## MnPF (No. 2)
DFT-r2SCAN results
theoretical band gap: 0.23 eV

## LuZn3P3 (P63/mmc)
DFT-HSE06 results
theoretical band gap: 0.91 eV

## C14H19NO (No. 7)
DFT-HSE06 results
theoretical band gap: 5.15 eV

## FeLiSi2O6 clinopyroxene (No. 14)
r2SCAN+U results
theoretical band gap: 2.95 eV

## Sb2O3 (Pccn)
GW (G0W0 from r2SCAN) results
theoretical band gap: 3.84 eV
measured: optical gap 3.3 eV (orthorhombic)

## BaLaSi (Pnma)
DFT-r2SCAN results
theoretical band gap: 0.00 eV

## Pd6Sr2Si (No. 166)
DFT-r2SCAN results
theoretical band gap: 0.00 eV

## ordered W0.5Mo0.5Cr (No. 225)
DFT-r2SCAN results
theoretical band gap: 0.00 eV

## CdNa6Br6Cl2 (No. 225)
DFT-HSE06 results
theoretical band gap: 4.58 eV

## CsCO2N5 (No. 15)
DFT-HSE06 results
theoretical band gap: 4.27 eV

## C4H4ClN3 (No. 14)
DFT-HSE06 results
theoretical band gap: 3.42 eV

## Mg2SBr2 (P-3m1)
DFT-HSE06 results
theoretical band gap: 4.95 eV

## TaRb2SCl5 (No. 107)
DFT-HSE06 results
theoretical band gap: 3.29 eV

## CoBaN (No. 62)
DFT-HSE06 results
theoretical band gap: 0.90 eV

## MnTlLiCl6 (No. 149)
r2SCAN+U+rVV10 results
theoretical band gap: 1.23 eV

## C10H9I3N2 (P-1)
r2SCAN+rVV10 results
theoretical band gap: 1.58 eV

## Sc8Ge3PS4 (No. 166)
DFT-r2SCAN results
theoretical band gap: 0.00 eV

## CsLaO2 (R-3m)
DFT-HSE06 results
theoretical band gap: 3.98 eV

## MoMn2Ba3O9 (No. 164)
DFT-HSE06 results
theoretical band gap: 0.00 eV

## NiMgKCl6 (No. 5)
DFT-HSE06 results
theoretical band gap: 1.47 eV

## CaNiPt (Imma)
DFT-r2SCAN results
theoretical band gap: 0.00 eV

## C14H26CuO20S2 (P-1)
r2SCAN+rVV10 results
theoretical band gap: 1.73 eV

## CaNiSi (P213)
DFT-HSE06 results
theoretical band gap: 0.00 eV

## Ba2FeSbSe5 (Pnma)
DFT-HSE06 results
theoretical band gap: 1.77 eV